DFT results

## Zr(NMe2)4 adsorbed on Ge(100)-(2×1), with one Cl on each dimer atom, molecular adsorbate, areal density 0.78 nm⁻²
r2SCAN+rVV10 results
remark: the gap nearly closes, so it's sensitive to the cell and method; at best metastable, as a reacted form is lower in r2SCAN+rVV10
adsorbate net charge from Bader analysis: 0.14 e
VL shift upon adsorption: -0.50 eV